Computed values

At the CCSD(T)//ωB97X-D3(BJ) level, dissociative electron attachment to gas-phase CF2BrCF2Br giving CF2BrCFBr⁻ (a weakly bound complex of fragments) + F (parent molecule: 1,2-dibromotetrafluoroethane) (remark: not checked against measurements) shows a thermochemical threshold Eth(0 K) of 1.95 eV.
At the r²SCAN-D4//ωB97X-D3(BJ) level, the gas-phase dissociative ionization e⁻ + SiF(NMe2)2 → SiF(NMe2) + NMe2⁺ + 2 e⁻ (remark: not checked against measurements; a ground state's spin is unsure; the ion is taken intact, though it has a lower isomer) shows a thermochemical threshold Eth(0 K) of 10.54 eV.
At the ωB97M-V//ωB97X-D3(BJ) level, the gas-phase dissociative ionization e⁻ + MgCl(NMe2) → MgCl + NMe2⁺ + 2 e⁻ (remark: not checked against measurements; a ground state's spin is unsure; the ion is taken intact, though it has a lower isomer) shows a thermochemical threshold Eth(0 K) of 11.70 eV.
At the B2GP-PLYP-D3(BJ)//ωB97X-D3(BJ) level, the gas-phase ion-pair formation e⁻ + In(MeCp)Me2 → In(MeCp)Me⁺ + CH3⁻ + e⁻ (remark: not checked against measurements) shows a thermochemical threshold Eth(0 K) of 8.21 eV.
According to r²SCAN-D4//ωB97X-D3(BJ), the gas-phase DEA reaction CF3CF2CH3 + e⁻ → CH3CF2CF2 + F⁻ (parent molecule: 1,1,1,2,2-pentafluoropropane) (remark: not checked against measurements) has a thermochemical threshold Eth(0 K) of 1.95 eV.
At the PBE0-D3(BJ)//ωB97X-D3(BJ) level, gas-phase negative ion formation via e⁻ + CFBrI2 → CFBrI⁻ + I (remark: not checked against measurements) shows a thermochemical threshold Eth(0 K) of -0.51 eV.
At the r²SCAN-D4//ωB97X-D3(BJ) level, the gas-phase reaction e + CF3OH → OH⁺ + CF3 + 2e (parent molecule: trifluoromethanol) shows a thermochemical threshold Eth(0 K) of 17.61 eV.
At the B2GP-PLYP-D3(BJ)//ωB97X-D3(BJ) level, the gas-phase dissociative ionization e⁻ + SnHEt → SnEt⁺ + H + 2 e⁻ (remark: not checked against measurements) shows a thermochemical threshold Eth(0 K) of 9.16 eV.
According to r²SCAN-D4//ωB97X-D3(BJ), the gas-phase dissociative ionization e⁻ + SbH2(SH) → SbH2⁺ + SH + 2 e⁻ (remark: not checked against measurements) has a thermochemical threshold Eth(0 K) of 11.32 eV.
According to ωB97M-V//ωB97X-D3(BJ), the gas-phase dissociative electron attachment e⁻ + Zr(NCO)(OMe)3 → Zr(OMe)3 + NCO⁻ (remark: not checked against measurements) has a thermochemical threshold Eth(0 K) of 1.74 eV.
At the B2GP-PLYP-D3(BJ)//ωB97X-D3(BJ) level, e + ZrF2Cl2 → Cl + ZrF2Cl+ + 2e (dissociative ionization, gas phase) (remark: not checked against measurements) shows a thermochemical threshold Eth(0 K) of 12.96 eV.
At the ωB97M-V//ωB97X-D3(BJ) level, the gas-phase DEA reaction AsOI + e⁻ → AsI + O⁻ (remark: not checked against measurements) shows a thermochemical threshold Eth(0 K) of 3.44 eV.